DFT results

According to transition-state theory with Eckart tunneling on ωB97M-V//ωB97X-D3(BJ), the gas-phase abstraction reaction of Br atoms with SiH₂Cl₂ to give SiHCl₂ and HBr has a log10 rate constant (cm3 molecule-1 s-1, 100 °C, high-P limit) of -14.3, a log10 rate constant (cm3 molecule-1 s-1, 200 °C, high-P limit) of -13.4, a log10 rate constant (cm3 molecule-1 s-1, 300 °C, high-P limit) of -12.8 and a log10 rate constant (cm3 molecule-1 s-1, 400 °C, high-P limit) of -12.4.